{"formula": "substitutional B on the S site in freestanding 2H-WS2 monolayer", "xc": "DFT-HSE06", "remark": "not checked against measurements", "formation energy when neutral (from α-B and α-S) [eV]": 4.29}
{"formula": "free-standing 2H-WSe2 monolayer with an adsorbed Br atom", "xc": "rev-vdW-DF2", "remark": "not checked against measurements", "energy of formation when neutral, from solid bromine [eV]": 0.62}